Simulation summary

When SnTaSc [I4/mmm, no. 139] is calculated with r2SCAN (remark: the magnetic order is undecided), the maximum atomic magnetic moment μ_max is 0.09 μ_B, the saturation magnetisation μ_0M_s is 0.04 T, the spin polarization ratio at the Fermi energy (absolute value) is 10 % and the energy gain of the FM state over the most stable alternative spin configuration is 1 meV per magnetic atom.

We ran r2SCAN on Zr2Tc [Cmcm] and found that its average volume per atom is 20 Å³/atom.